First-principles data

crystal & symmetry & system & method & result \\
\hline
ZnGa3 intermetallic & P-6m2 & on the lattice of ZnAl3 & DFT (PBEsol) & min. optical phonon freq. at Γ (imag. as negative) -30.84 cm-1 \\
cesium hexachloroantimonate(V) & R-3 & - & DFT (r2SCAN) & min. optical phonon freq. at Γ (imag. as negative) 39.95 cm-1 \\
lithium iridium telluride LiIrTe2 & P-3m1 & - & DFT (r2SCAN) & min. optical phonon freq. at Γ (imag. as negative) 146.9 cm-1 \\
In4TeSe2S & Cm & -4.5% biaxial strain in the (100) plane & r2SCAN+D3(BJ) & min. optical phonon freq. at Γ (imag. as negative) 39.44 cm-1 \\
ordered Sc0.5Ga0.5N & R-3m & - & PET-OMat-S (machine-learned potential) & min. optical phonon freq. at Γ (imag. as negative) 119.3 cm-1; average lattice thermal conductivity at 300 K 8.121 W/m·K; phonon thermal conductivity κ_ph in the plane normal to c at 300 K 8.514 W/m·K; lattice thermal conductivity parallel to c (300 K) 7.333 W/m·K; directionally averaged lattice thermal conductivity at 300 K without isotope scattering 8.150 W/m·K \\
lanthanum yttrium oxide La3YO8 & Cm & - & DFT (r2SCAN) & min. optical phonon freq. at Γ (imag. as negative) 104.7 cm-1 \\
NaRa2O6Br & Fm-3m & -1.5% biaxial strain in the (001) plane & N12-SX & min. optical phonon freq. at Γ (imag. as negative) 90.31 cm-1 \\
open-framework silicon (Si24) & - & +1% biaxial strain in the (010) plane, other dimensions held & EDIP (force field) & min. optical phonon freq. at Γ (imag. as negative) 28.58 cm-1 \\
CaLaNiCu intermetallic & Amm2 & -3% uniaxial strain along [001] & DFT (r2SCAN) & min. optical phonon freq. at Γ (imag. as negative) 78.18 cm-1 \\
KHTe & P21/m & - & DFT (r2SCAN) & min. optical phonon freq. at Γ (imag. as negative) 29.40 cm-1 \\
zinc gallium hafnium nitride ZnGa2HfN4 & I-42m & - & DFT (PBEsol) & min. optical phonon freq. at Γ (imag. as negative) 155.7 cm-1; ε_∞ (isotropic average) 6.529; mean long-wavelength refractive index 2.555; double refraction (n_e − n_o) 0.058 \\
Ni2Ge & P63/mmc & +2% biaxial strain in the (0001) plane & DFT (PBEsol) & min. optical phonon freq. at Γ (imag. as negative) 75.63 cm-1 \\